1. rhombohedral In4C3 (space group #166): GGA-PBEsol (remark: without LO-TO splitting) highest optical phonon frequency at Γ 538 1/cm
2. rhombohedral Ta6CSb (space group #148): GGA-PBEsol (remark: without LO-TO splitting) highest optical phonon frequency at Γ 696 1/cm
3. B19 VPt, +4.5% axial strain in the [001] direction: r²SCAN (remark: without LO-TO splitting) highest optical phonon frequency at Γ 232 1/cm
4. LT-zirconium(IV) molybdate, uniaxially strained by +2% along [001], zero transverse strain: GGA-PBEsol (remark: without LO-TO splitting) highest optical phonon frequency at Γ 996 1/cm
5. tetragonal SrAg2S2 (space group #141): PET-OMAD-S (machine-learned potential) (remark: without LO-TO splitting) highest optical phonon frequency at Γ 342 1/cm
6. NiSb2 (space group Fm-3m), on the lattice of PtSb2: GGA-PBEsol (remark: without LO-TO splitting) highest optical phonon frequency at Γ 103 1/cm
7. trigonal CaAlSnH (space group #156): GGA-PBEsol (remark: without LO-TO splitting) highest optical phonon frequency at Γ 1305 1/cm
8. cubic CaLaAgCu (space group #216): GGA-PBEsol (remark: without LO-TO splitting) highest optical phonon frequency at Γ 173 1/cm
9. trigonal Zr3Nb2TiN6 (space group #156): GGA-PBEsol (remark: without LO-TO splitting) highest optical phonon frequency at Γ 663 1/cm
10. Ru2GaAl (space group P4/mmm): r²SCAN (remark: without LO-TO splitting) highest optical phonon frequency at Γ 325 1/cm
11. trigonal SrNiTeO6 (space group #149), +3.6% equibiaxial strain in (0001): r²SCAN (remark: without LO-TO splitting) highest optical phonon frequency at Γ 679 1/cm
12. trigonal Pt2AgGa2 (space group #164): GGA-PBEsol (remark: without LO-TO splitting) highest optical phonon frequency at Γ 212 1/cm
13. monoclinic In3GaAsPSb2 (space group #8), -0.5% equibiaxial strain in (001): GGA-PBEsol (remark: without LO-TO splitting) highest optical phonon frequency at Γ 331 1/cm
14. trigonal Al2TaC3 (space group #164), +2% equibiaxial strain in (10-10): r²SCAN (remark: without LO-TO splitting) highest optical phonon frequency at Γ 675 1/cm
15. N2SeS2O2 (space group C2/c), at 2 GPa: PET-OMat-S+D3(BJ) (machine-learned potential) (remark: without LO-TO splitting) highest optical phonon frequency at Γ 1114 1/cm
16. α-TiCr2, +0.5% axial strain in the [111] direction: PET-OMat-S (machine-learned potential) (remark: without LO-TO splitting) highest optical phonon frequency at Γ 413 1/cm
17. orthorhombic MgRuIn (space group #47): HISS (remark: without LO-TO splitting) highest optical phonon frequency at Γ 313 1/cm
18. orthorhombic WRuIr2 (space group #40): SevenNet-l3i5 (machine-learned potential) (remark: without LO-TO splitting) highest optical phonon frequency at Γ 197 1/cm
19. ScNbO4 (space group Pnc2): GGA-PBEsol (remark: without LO-TO splitting) highest optical phonon frequency at Γ 829 1/cm
20. tetragonal HfZrAg2 (space group #99): r²SCAN (remark: without LO-TO splitting) highest optical phonon frequency at Γ 196 1/cm
21. trigonal CdIr2Sn2 (space group #164): CHGNet 0.3.0 (machine-learned potential) (remark: without LO-TO splitting) highest optical phonon frequency at Γ 121 1/cm
22. rhombohedral NbCo3Si4 (space group #146): GGA-PBEsol (remark: without LO-TO splitting) highest optical phonon frequency at Γ 441 1/cm
23. rhombohedral NiRhF6 (space group #148), same cell size and shape as ZnRhF6: GGA-PBEsol (remark: without LO-TO splitting) highest optical phonon frequency at Γ 545 1/cm
24. cubic Al3InSe4 (space group #221): GGA-PBEsol (remark: without LO-TO splitting) highest optical phonon frequency at Γ 185 1/cm